DFT results

hexagonal Zr2S [P63/mmc], [0001] axis strained uniaxially by +0.75% by GFN1-xTB (tight binding) -> lowest optical phonon at the zone centre (negative if imaginary) 40.55 cm⁻¹
rhombohedral Pb3CdSTe3 [R3m] by DFT-LDA -> lowest optical phonon at the zone centre (negative if imaginary) 40.56 cm⁻¹
rhombohedral Au6As2O6SeS [R3], lattice parameters set to Ag6As2O6SeS values by r2SCAN meta-GGA -> lowest optical phonon at the zone centre (negative if imaginary) 34.08 cm⁻¹
monoclinic InGaAl2Sb2As2 [Cm], +3.6% [010] uniaxial strain, lateral dimensions fixed by PET-MAD-S 1.6 (machine-learned potential) -> lowest optical phonon at the zone centre (negative if imaginary) 45.21 cm⁻¹